First-principles data

| Formula | Symmetry | Method | Result |
|---|---|---|---|
| Ni5Zn | Cmmm | DFT (r2SCAN) | magnetisation μ0M 0.49 T; spin polarization of the density of states at the Fermi level -63 % |
| Ag6ReCl12 | R-3 | r2SCAN+rVV10 | magnetisation μ0M 0.029 T; spin polarization of the density of states at the Fermi level 82 % |
| NaPuSnBr6 | P-31c | r2SCAN+rVV10 | magnetisation μ0M 0.20 T |
| Ni3Pt5 | P4/mmm | DFT (r2SCAN) | magnetisation μ0M 0.49 T; spin polarization of the density of states at the Fermi level -58 % |
| Fe2AlSi | Pm-3m | DFT (r2SCAN) | magnetisation μ0M 0.10 T; spin polarization of the density of states at the Fermi level -59 % |
| Fe6Zn2Al | C2/m | DFT (r2SCAN) | magnetisation μ0M 1.57 T; spin polarization of the density of states at the Fermi level -38 % |
| Ba2Sr3As3 | P6_3/mcm | r2SCAN+rVV10 | magnetisation μ0M 0.040 T; spin polarization of the density of states at the Fermi level 19 % |
| Hf3Fe8Si | R3m | DFT (r2SCAN) | magnetisation μ0M 1.11 T; spin polarization of the density of states at the Fermi level -1 % |
| Ti6MnTe2 | P-62m | DFT (r2SCAN) | magnetisation μ0M 0.21 T; spin polarization of the density of states at the Fermi level -9 % |
| CuInCr4S8 | R3m | DFT (r2SCAN) | magnetisation μ0M 0.54 T; spin polarization of the density of states at the Fermi level 100 % |
| PtSc6O12 | R-3 | DFT (r2SCAN) | magnetisation μ0M 0.11 T; spin polarization of the density of states at the Fermi level -100 % |
| La4Cd2TlIn | R-3m | DFT (r2SCAN) | magnetisation μ0M 0.084 T; spin polarization of the density of states at the Fermi level 2 % |